Computed values

V_{In}–N_{O} in bixbyite indium sesquioxide (charge 0, spin 1, on the In site with 6 O at a mean 2.19 Å, about C1 symmetry, nucleus: O with 4 In at 2.17 to 2.22 Å, 2.91 Å from the atom with the most spin) was studied in hybrid DFT (HSE06), where its principal component of A(¹⁷O) with the smallest absolute value equals -4.68 MHz, its intermediate-magnitude principal value of the ¹⁷O hyperfine tensor equals -6.46 MHz, its ¹⁷O A-tensor eigenvalue of largest magnitude equals -10.3 MHz and its core contribution to the ¹⁷O Fermi contact term equals 1.77 MHz.